First-principles data

formula & system & method & remark & result \\
\hline
hydroxylated monoclinic HfO₂(1̄11) surface with 2.3 terminal and 2.3 bridging OH groups per nm² & reaction O-[C3H9Si]* + HfCl4 → O-HfCl3* + [C3H9Si]Cl at a full inhibitor layer of (dimethylamino)trimethylsilane (bound by SiMe3(NMe2) + H* → SiC3H9* + C2H7N; 3.1 per nm²), lateral cell area: 1.31 nm² & HSE06-D3(BJ)//r²SCAN+rVV10 & not checked against measurements; a higher saddle may lie on the way & transition-state energy (relative to the separated reactants) 1.81 eV; activation barrier (from the adsorbed state) 2.26 eV \\
bare tungsten(110) & reaction Hf(NMe2)4 → Hf(NMe2)3* + NMe2* (Hf(NMe2)4 = tetrakis(dimethylamido)hafnium) at a full inhibitor layer of aniline (bound by aniline → C6H6N* + ½ H2; 2.7 per nm²), less one molecule per cell,, lateral cell area: 1.48 nm² & rev-vdW-DF2//r²SCAN+rVV10 & not checked against measurements; from a constrained structure, not a true saddle & transition-state energy (relative to the separated reactants) 0.56 eV; activation barrier (from the adsorbed state) 1.43 eV; shift of the transition-state energy by the inhibitor (inhibited less uninhibited surface, each at its best site) 3.56 eV \\
bare copper(111) & reaction Ru(EtCp)2 → Ru(EtCp)* + EtCp* (Ru(EtCp)2 = bis(ethylcyclopentadienyl)ruthenium) at a full inhibitor layer of 1,2,4-triazole (bound by triazole → C2H2N3* + ½ H2; 5.4 per nm²), lateral cell area: 1.48 nm² & rev-vdW-DF2//r²SCAN+rVV10 & not checked against measurements; a lower path may exist; from a constrained structure, not a true saddle; the inhibitors move aside, over an unknown barrier & transition-state energy (relative to the separated reactants) 5.25 eV; activation barrier (from the adsorbed state) 6.03 eV \\
clean TiN(100) & reaction [C4H9S]* + TiBr4 → Br* + [C4H9S]TiBr3 at a full inhibitor layer of butanethiol (bound by BuSH → C4H9S* + ½ H2; 5.6 per nm²), lateral cell area: 1.78 nm² & optB88-vdW//r²SCAN+rVV10 & not checked against measurements; a higher saddle may lie on the way; from a constrained structure, not a true saddle; the reference layer relaxed to a lower form; the top may be a constrained point on the way into the layer & transition-state energy (relative to the separated reactants) 2.48 eV \\
bare Ru(0001) & reaction [C6H4FN]H* + Ru(EtCp)2 → [C6H4FN]Ru(EtCp)* + EtCpH (Ru(EtCp)2 = bis(ethylcyclopentadienyl)ruthenium) at a full inhibitor layer of FC6H4NH2 (bound by FC6H4NH2 → C6H5NF* + ½ H2; 2.5 per nm²), 1.57 nm² cell & rev-vdW-DF2//r²SCAN+rVV10 & not checked against measurements & transition-state energy (relative to the separated reactants) 2.01 eV; activation barrier (from the adsorbed state) 2.76 eV; reaction energy (from the separated reactants to the adsorbed products) 1.42 eV; reaction energy (from the separated reactants to the separated products) 0.63 eV \\